compound; symmetry; case; functional; remark; result
Sn3Ge5; P-43m; -; GGA-PBEsol; -; DOS within ~0.2 eV of E_F 0.059 states/eV per atom
Sr2RhCdN; P4/mmm; uniaxial [001] strain of -1%; DFT-LDA; -; "DOS within ~0.2 eV of E_F 0.373 states/eV per atom; E(ε) − E(0) 1.911 meV per atom; σ_uniaxial (tensile > 0) -2.791 GPa"
In3BP4; R-3m; pressurized to 6 GPa; HSE; doubtful: the k-mesh, or the interpolation on it, may be too coarse; DOS within ~0.2 eV of E_F 0.278 states/eV per atom
Ta2PdS6; C2/m; +0.75% biaxial strain in the (001) plane; rVV10; -; "DOS within ~0.2 eV of E_F 0.115 states/eV per atom; E(ε) − E(0) 0.760 meV per atom; mean in-plane normal stress in the tension-positive convention 0.851 GPa"
ZrRuSi; P-62m; -; HSE; -; DOS within ~0.2 eV of E_F 0.333 states/eV per atom
CsAuF4; P4/mmm; -; WC; -; DOS within ~0.2 eV of E_F 0.156 states/eV per atom
YPt4Ag; F-43m; constrained to the CaPt4Ag lattice; PBEsol+SOC; -; DOS within ~0.2 eV of E_F 0.690 states/eV per atom
Y4Hf3; I4/mmm; +1% (001) biaxial strain; HSE; doubtful: the average over energy may be far from the value at the Fermi level itself, and can even change the other way; DOS within ~0.2 eV of E_F 1.041 states/eV per atom